DFT results

r2SCAN predicts that V6PdSn (Pm-3) has an electric field gradient (EFG) V_zz at vanadium nuclei of 1.68 ×10²¹ V/m², an EFG asymmetry parameter η at the V site of 0.79, a V quadrupolar coupling magnitude of 2.11 MHz, a highest V NQR frequency of 0.421 MHz, an electric field gradient (EFG) V_zz at palladium nuclei of 2.18 ×10²¹ V/m² and an EFG asymmetry parameter η at the Pd site of 0.00.
r2SCAN+rVV10 predicts that C18H24I2 (P-1) has an electric field gradient (EFG) V_zz at iodine nuclei of 90.7 ×10²¹ V/m², an EFG asymmetry parameter η at the I site of 0.05, an I quadrupolar coupling magnitude of 1508 MHz and a highest I NQR frequency of 452 MHz.
r2SCAN+rVV10 predicts that C6H6ClN (chloroaniline) (Pnma) has an electric field gradient (EFG) V_zz at nitrogen nuclei of -9.18 ×10²¹ V/m², an EFG asymmetry parameter η at the N site of 0.19, a N quadrupolar coupling magnitude of 4.54 MHz, a highest N NQR frequency of 3.62 MHz, an electric field gradient (EFG) V_zz at chlorine nuclei of 34.0 ×10²¹ V/m² and an EFG asymmetry parameter η at the Cl site of 0.07.
r2SCAN predicts that Co6Hf5Sc (Immm) has an electric field gradient (EFG) V_zz at scandium nuclei of -0.16 ×10²¹ V/m², an EFG asymmetry parameter η at the Sc site of 0.59, a Sc quadrupolar coupling magnitude of 0.828 MHz and a highest Sc NQR frequency of 0.171 MHz.
r2SCAN predicts that Fr2AgF4 (Cmce) has an electric field gradient (EFG) V_zz at francium nuclei of -1.43 ×10²¹ V/m², an EFG asymmetry parameter η at the Fr site of 0.01, an electric field gradient (EFG) V_zz at silver nuclei of -10.5 ×10²¹ V/m² and an EFG asymmetry parameter η at the Ag site of 0.06.
r2SCAN gives Cu5SrAs2 (Immm) an electric field gradient (EFG) V_zz at strontium nuclei of -1.57 ×10²¹ V/m², an EFG asymmetry parameter η at the Sr site of 0.84, a Sr quadrupolar coupling magnitude of 11.6 MHz, a highest Sr NQR frequency of 1.82 MHz, an electric field gradient (EFG) V_zz at arsenic nuclei of -1.15 ×10²¹ V/m² and an EFG asymmetry parameter η at the As site of 0.21.
r2SCAN gives GaAu8K4 (C2/m) an electric field gradient (EFG) V_zz at gallium nuclei of 8.52 ×10²¹ V/m², an EFG asymmetry parameter η at the Ga site of 0.32, a Ga quadrupolar coupling magnitude of 35.2 MHz and a highest Ga NQR frequency of 17.9 MHz.
r2SCAN gives NbMo3Fe8 (P3m1) an electric field gradient (EFG) V_zz at niobium nuclei of -0.19 ×10²¹ V/m², an EFG asymmetry parameter η at the Nb site of 0.00, a Nb quadrupolar coupling magnitude of 1.47 MHz and a highest Nb NQR frequency of 0.245 MHz.
r2SCAN predicts that Na2ErWO8P (Ibca) has an electric field gradient (EFG) V_zz at phosphorus nuclei of 1.47 ×10²¹ V/m² and an EFG asymmetry parameter η at the P site of 0.17.
r2SCAN gives Al3Zn2NiHf3 (P-62m) an electric field gradient (EFG) V_zz at hafnium nuclei of -14.1 ×10²¹ V/m², an EFG asymmetry parameter η at the Hf site of 0.03, a Hf quadrupolar coupling magnitude of 1151 MHz, a highest Hf NQR frequency of 247 MHz, an electric field gradient (EFG) V_zz at nickel nuclei of -1.85 ×10²¹ V/m² and an EFG asymmetry parameter η at the Ni site of 0.00.
r2SCAN+U gives CuMgP2O7 (C2) an electric field gradient (EFG) V_zz at copper nuclei of -21.8 ×10²¹ V/m², an EFG asymmetry parameter η at the Cu site of 0.04, a Cu quadrupolar coupling magnitude of 116 MHz, a highest Cu NQR frequency of 57.9 MHz, an electric field gradient (EFG) V_zz at magnesium nuclei of 2.67 ×10²¹ V/m² and an EFG asymmetry parameter η at the Mg site of 0.20.
r2SCAN predicts that Al3ZrSc5 (P63/mcm) has an electric field gradient (EFG) V_zz at zirconium nuclei of -3.15 ×10²¹ V/m², an EFG asymmetry parameter η at the Zr site of 0.08, a Zr quadrupolar coupling magnitude of 13.4 MHz, a highest Zr NQR frequency of 4.02 MHz, an electric field gradient (EFG) V_zz at aluminum nuclei of 0.83 ×10²¹ V/m² and an EFG asymmetry parameter η at the Al site of 0.12.
r2SCAN predicts that Au5MgSc4 (P4/mmm) has an electric field gradient (EFG) V_zz at magnesium nuclei of -0.33 ×10²¹ V/m², an EFG asymmetry parameter η at the Mg site of 0.00, a Mg quadrupolar coupling magnitude of 1.57 MHz and a highest Mg NQR frequency of 0.472 MHz.
r2SCAN predicts that CuBeAsO4 (I-4) has an electric field gradient (EFG) V_zz at oxygen nuclei of 12.9 ×10²¹ V/m², an EFG asymmetry parameter η at the O site of 0.41, an O quadrupolar coupling magnitude of 8.00 MHz and a highest O NQR frequency of 2.33 MHz.
r2SCAN+rVV10 gives C10H8Br2CdN2 (Pban) an electric field gradient (EFG) V_zz at bromine nuclei of -13.8 ×10²¹ V/m², an EFG asymmetry parameter η at the Br site of 0.13, a Br quadrupolar coupling magnitude of 103 MHz and a highest Br NQR frequency of 51.7 MHz.
r2SCAN+rVV10 gives TlHg2Br5 (Cmcm) an electric field gradient (EFG) V_zz at thallium nuclei of -11.2 ×10²¹ V/m² and an EFG asymmetry parameter η at the Tl site of 0.63.
r2SCAN+rVV10 predicts that In2Rb2Sb2O (C2/m) has an electric field gradient (EFG) V_zz at rubidium nuclei of -1.62 ×10²¹ V/m², an EFG asymmetry parameter η at the Rb site of 0.81, a Rb quadrupolar coupling magnitude of 5.23 MHz, a highest Rb NQR frequency of 2.89 MHz, an electric field gradient (EFG) V_zz at indium nuclei of 3.45 ×10²¹ V/m² and an EFG asymmetry parameter η at the In site of 0.27.
r2SCAN predicts that AlRh8 (I4/mmm) has an electric field gradient (EFG) V_zz at aluminum nuclei of 0.21 ×10²¹ V/m², an EFG asymmetry parameter η at the Al site of 0.00, an Al quadrupolar coupling magnitude of 0.729 MHz and a highest Al NQR frequency of 0.219 MHz.
r2SCAN gives ZnCuBaSi2 (I-4m2) an electric field gradient (EFG) V_zz at barium nuclei of 4.03 ×10²¹ V/m², an EFG asymmetry parameter η at the Ba site of 0.00, a Ba quadrupolar coupling magnitude of 23.0 MHz, a highest Ba NQR frequency of 11.5 MHz, an electric field gradient (EFG) V_zz at copper nuclei of -1.08 ×10²¹ V/m² and an EFG asymmetry parameter η at the Cu site of 0.00.
r2SCAN+rVV10 predicts that InLuBa2Se5 (Cmc21) has an electric field gradient (EFG) V_zz at lutetium nuclei of 5.01 ×10²¹ V/m², an EFG asymmetry parameter η at the Lu site of 0.22, a Lu quadrupolar coupling magnitude of 423 MHz, a highest Lu NQR frequency of 90.1 MHz, an electric field gradient (EFG) V_zz at indium nuclei of 10.3 ×10²¹ V/m² and an EFG asymmetry parameter η at the In site of 0.85.
r2SCAN predicts that MoScSi (Pnma) has an electric field gradient (EFG) V_zz at scandium nuclei of 1.23 ×10²¹ V/m², an EFG asymmetry parameter η at the Sc site of 0.44, a Sc quadrupolar coupling magnitude of 6.54 MHz, a highest Sc NQR frequency of 1.37 MHz, an electric field gradient (EFG) V_zz at molybdenum nuclei of 5.27 ×10²¹ V/m² and an EFG asymmetry parameter η at the Mo site of 0.45.
r2SCAN+rVV10 gives C13H18N4O3S (P-1) an electric field gradient (EFG) V_zz at sulfur nuclei of 21.3 ×10²¹ V/m², an EFG asymmetry parameter η at the S site of 0.61, a S quadrupolar coupling magnitude of 35.8 MHz and a highest S NQR frequency of 19.0 MHz.
r2SCAN predicts that Al2Au2MgCa (P-3m1) has an electric field gradient (EFG) V_zz at calcium nuclei of -1.17 ×10²¹ V/m², an EFG asymmetry parameter η at the Ca site of 0.00, a Ca quadrupolar coupling magnitude of 1.15 MHz, a highest Ca NQR frequency of 0.247 MHz, an electric field gradient (EFG) V_zz at magnesium nuclei of 0.54 ×10²¹ V/m² and an EFG asymmetry parameter η at the Mg site of 0.00.
r2SCAN gives ZnCo2Zr2 (P4/mbm) an electric field gradient (EFG) V_zz at zirconium nuclei of 6.05 ×10²¹ V/m², an EFG asymmetry parameter η at the Zr site of 0.50, a Zr quadrupolar coupling magnitude of 25.7 MHz, a highest Zr NQR frequency of 7.40 MHz, an electric field gradient (EFG) V_zz at cobalt nuclei of -2.97 ×10²¹ V/m² and an EFG asymmetry parameter η at the Co site of 0.87.
r2SCAN+rVV10 predicts that BiCaNaBr6 (P-31c) has an electric field gradient (EFG) V_zz at bromine nuclei of 20.4 ×10²¹ V/m², an EFG asymmetry parameter η at the Br site of 0.68, a Br quadrupolar coupling magnitude of 152 MHz and a highest Br NQR frequency of 81.7 MHz.
r2SCAN predicts that La12Co6Sn (Im-3) has an electric field gradient (EFG) V_zz at lanthanum nuclei of 7.14 ×10²¹ V/m², an EFG asymmetry parameter η at the La site of 0.84, a La quadrupolar coupling magnitude of 35.6 MHz, a highest La NQR frequency of 7.05 MHz, an electric field gradient (EFG) V_zz at cobalt nuclei of -3.82 ×10²¹ V/m² and an EFG asymmetry parameter η at the Co site of 0.03.
r2SCAN predicts that MnP-type PdGe (Pnma) has an electric field gradient (EFG) V_zz at germanium nuclei of -6.62 ×10²¹ V/m², an EFG asymmetry parameter η at the Ge site of 0.33, a Ge quadrupolar coupling magnitude of 31.4 MHz and a highest Ge NQR frequency of 5.18 MHz.
r2SCAN gives Cu2ScYGe2 (P-3m1) an electric field gradient (EFG) V_zz at yttrium nuclei of -1.50 ×10²¹ V/m², an EFG asymmetry parameter η at the Y site of 0.00, an electric field gradient (EFG) V_zz at scandium nuclei of -0.27 ×10²¹ V/m², an EFG asymmetry parameter η at the Sc site of 0.00, a Sc quadrupolar coupling magnitude of 1.45 MHz and a highest Sc NQR frequency of 0.310 MHz.
r2SCAN gives In5La6Sr (Immm) an electric field gradient (EFG) V_zz at strontium nuclei of -0.36 ×10²¹ V/m², an EFG asymmetry parameter η at the Sr site of 0.44, a Sr quadrupolar coupling magnitude of 2.62 MHz and a highest Sr NQR frequency of 0.430 MHz.
r2SCAN+U gives WMnSr2O6 (P21/c) an electric field gradient (EFG) V_zz at strontium nuclei of -3.96 ×10²¹ V/m², an EFG asymmetry parameter η at the Sr site of 0.66, a Sr quadrupolar coupling magnitude of 29.2 MHz, a highest Sr NQR frequency of 4.69 MHz, an electric field gradient (EFG) V_zz at manganese nuclei of 0.46 ×10²¹ V/m² and an EFG asymmetry parameter η at the Mn site of 0.28.
r2SCAN+U+rVV10 predicts that Fe2Sr3O5Br2 (I4/mmm) has an electric field gradient (EFG) V_zz at iron nuclei of 5.38 ×10²¹ V/m², an EFG asymmetry parameter η at the Fe site of 0.00, an electric field gradient (EFG) V_zz at bromine nuclei of 2.86 ×10²¹ V/m², an EFG asymmetry parameter η at the Br site of 0.00, a Br quadrupolar coupling magnitude of 21.4 MHz and a highest Br NQR frequency of 10.7 MHz.
r2SCAN predicts that Al4Pd5Ti (P4/mmm) has an electric field gradient (EFG) V_zz at titanium nuclei of 1.02 ×10²¹ V/m², an EFG asymmetry parameter η at the Ti site of 0.00, a Ti quadrupolar coupling magnitude of 6.11 MHz and a highest Ti NQR frequency of 1.31 MHz.